Computed values

## SiH2OC(CH3)(CHC(CH3)(O)) adsorbed on Rh(211)
optB88-vdW//rev-vdW-DF2 results
remark: the same calculation in rev-vdW-DF2 missed its lab check; some starts fell apart, so it may be short-lived
formation energy w.r.t. CH₄(g) + H₂O(g) + SiH₄(g) + H₂(g): 1.46 eV

## RuF on O-precovered Ru(0001) (11.8 O/nm²), surface cell area 1.02 nm²
optB88-vdW//rev-vdW-DF2 results
remark: the same calculation in rev-vdW-DF2 missed its lab check on clean surfaces
E_form (ref. Ru(s), HF(g), H₂(g)): 1.18 eV
change in adsorption energy relative to the clean surface (positive = weaker binding): 1.06 eV